DFT results

We ran DFT (r2SCAN) on CaAu₄Zn₂Al intermetallic (space group R3̄m) and found that its states at the Fermi level per eV per atom of its element (Ca 3d) is 0.45, its states at the Fermi level per eV per atom of its element (Au 5d) is 0.073, its states at the Fermi level per eV per atom of its element (Zn 3d) is 0.007 and its states at the Fermi level per eV per atom of its element (Al 3p) is 0.40.
We ran DFT (r2SCAN) on the hafnium cobalt carbide Hf₄CoC₂ (space group Cmcm) and found that its states at the Fermi level per eV per atom of its element (Hf 5d) is 0.40, its states at the Fermi level per eV per atom of its element (Co 3d) is 0.37 and its states at the Fermi level per eV per atom of its element (C 2p) is 0.083.
When the calcium ruthenium platinum germanide Ca₂RuPt₃Ge₄ (space group P4̄m2) is calculated with DFT (r2SCAN), the states at the Fermi level per eV per atom of its element (Ca 3d) is 0.33, the states at the Fermi level per eV per atom of its element (Ru 4d) is 0.58, the states at the Fermi level per eV per atom of its element (Pt 5d) is 0.23, the states at the Fermi level per eV per atom of its element (Ge 4s) is 0.056 and the states at the Fermi level per eV per atom of its element (Ge 4p) is 0.34.
When Ca₂AgZn₃Sn₄ intermetallic (space group P4̄m2) is calculated with DFT (r2SCAN), the states at the Fermi level per eV per atom of its element (Ca 3d) is 0.23, the states at the Fermi level per eV per atom of its element (Ag 4d) is 0.067, the states at the Fermi level per eV per atom of its element (Zn 3d) is 0.009, the states at the Fermi level per eV per atom of its element (Sn 5s) is 0.048 and the states at the Fermi level per eV per atom of its element (Sn 5p) is 0.36.